Simulation summary

According to PBEsol, trigonal Ga2In2PAs3 [P3m1] (uniaxial [0001] strain of +2.4%) (remark: without LO-TO splitting) has a top optical phonon of 310 cm-1.
According to BEEF-vdW, SrTeF6 [Fm-3m] (on the lattice of CaTeF6) has a computed band gap of 4.5 eV.
According to LDA, rhombohedral Na2CsSb [R3m] (remark: doubtful: it includes the strain energy of another functional's geometry) has an energy of formation of -0.4 eV/atom.
According to r2SCAN+D3(BJ)-ATM+SOC, trigonal Ga2TaTi3C2 [P3m1] has a volume of 14 Å³/atom.
According to PBEsol, W2ZnO4 [Fd-3m] (-1.5% biaxial strain in the (111) plane) (remark: without LO-TO splitting) has a top optical phonon of 756 cm-1.
At the HSEsol level, monoclinic MoWSiGe3 [Cm] (+1% [100] uniaxial strain, lateral dimensions fixed) shows a density of states within about 0.2 eV of the Fermi level of 0.081 states/eV per atom, an energy relative to the unstrained cell of 2.082 meV/atom and a uniaxial stress, positive in tension of 4.636 GPa.
According to TPSSh, rhombohedral InCa2CsCl6 [R3] has a computed smallest direct gap of 4.919 eV.
At the rSCAN level, rhombohedral Al3AuSc2 [R-3m] shows a density of states within about 0.2 eV of the Fermi level of 0.735 states/eV per atom.